Formula  Symmetry  System  Method  Remark  Result
diamond cubic Si  Fd-3m  Ga(Si)–Fe(i), charge 0, spin 3/2, about C3v symmetry, nucleus: Ga with 4 Si at 2.33 to 2.44 Å and 1 Fe at 2.49 Å, part of the defect, 2.49 Å from the atom with the most spin  PBEsol on HSE06 geometries  -  local spin population from Voronoi analysis 0.079 electrons
β-Si3N4  -  C(N)–Ge(Si), charge 0, spin 1/2, on the N site with 3 Si at a mean 1.73 Å, about Cs symmetry, nucleus: Si with 3 N at 1.73 Å and 1 C at 1.80 Å, 1.8 Å from the atom with the most spin, mean of 2 alike  r2SCAN on HSE06 geometries  -  local spin population from Voronoi analysis 0.014 electrons
4H-SiC  P6_3mc  H(i)–H(i), 4H polytype, charge -1, spin 1/2, about C1 symmetry, nucleus: Si with 4 C at 1.89 to 1.90 Å and 1 H at 1.95 Å, 1.95 Å from the atom with the most spin  HSE06  this charge is never the stable one  local spin population from Voronoi analysis 0.015 electrons; integrated s spin density inside the atomic PAW sphere 0.003 electrons; p-projected spin magnetization within the atom's PAW sphere -0.004 electrons; atomic d spin population ρd (PAW sphere) 0.013 electrons